NbTaN2 (P-6m2, no. 187) | PBEsol | cell volume per atom 10 Å³/atom
Mo2WS6 (Cm, no. 8), 2D slab, 2-layer slab | PET-OMat-S+D3(BJ) (machine-learned potential) | cleaving energy 0.5 J/m2
skippenite (Bi2Se2Te) (R-3m, no. 166), 2D slab, 1 monolayer | PBE+D3(BJ) | formation energy from the elements -0.2 eV/atom
TiS3, 2D slab | r2SCAN+D3(BJ)-ATM | electron effective mass 0.62 m0